With r2SCAN, we obtain for Zr<sub>2</sub>Zn<sub>3</sub>Ga (111) (Fmmm) (remark: on (111), next to Zn and Zr) an energy of CH4's fragments side by side in r2SCAN of -0.35 eV. Calculations on nitrogen on the sulfur site (NS) in scandium sesquisulfide (Sc<sub>2</sub>S<sub>3</sub>) (Fddd) with the study of a defect (r2SCAN, along one configuration coordinate) yield a width of the defect's emission band at half its height, at 300 K of 0.42 eV and a defect's Huang-Rhys factor of 17.4. With r2SCAN, we obtain for LiBSe<sub>2</sub> (110) (I-42d) an ionization potential of 5.55 eV. Calculations on MgNi<sub>2</sub>Si<sub>2</sub> (001) (I4/mmm) (nonmagnetic calculation) with r2SCAN yield a surface energy of 1.43 J/m². With r2SCAN, we obtain for YMo6Se8 (R-3) a bulk modulus of 80 GPa. With r2SCAN, we obtain for breyite (CaSiO3) (P-1) a formation energy of -3.26 eV per atom. In experiments on it, the formation enthalpy is -1628.4 kJ/mol (α (cyclowollastonite), 298.15 K). With r2SCANh, we obtain for Hg<sub>8</sub>Cd<sub>3</sub>RuTe<sub>12</sub> (P1) a formation energy of -0.26 eV per atom. Calculations on Cu<sub>3</sub>Sn (P6<sub>3</sub>/mmc) (element: Sn) with r2SCAN, calibrated yield an isomer shift of ¹¹⁹Sn of 1.61 mm/s. Calculations on the (100) surface of barium lanthanum indate (BaLaInO<sub>4</sub>) (Pca2<sub>1</sub>) with the study of adsorption in HSE06+D4 (starting from r2SCAN's structures) yield an adsorption energy of F by HSE06+D4 of 0.368 eV. Calculations on Co<sub>2</sub>Ga<sub>2</sub>Ge (01-12) (P-3m1) (nonmagnetic calculation) with r2SCAN+rVV10 yield a surface energy of 1.85 J/m². With r2SCAN+rVV10, without spin-orbit coupling, at 300 K, we obtain for Ga<sub>2</sub>TeS<sub>2</sub> (I4<sub>1</sub>md) a density-of-states mass of the electrons of 1.07 mₑ and a density-of-states mass of the holes of 7.42 mₑ. Calculations on CaF2-type nickel disilicide (110) (slab: large) with the study of adsorption in BEEF-vdW (on RPBE's structures) yield a spread of the adsorption energy of S over BEEF-vdW's ensemble of 0.23 eV.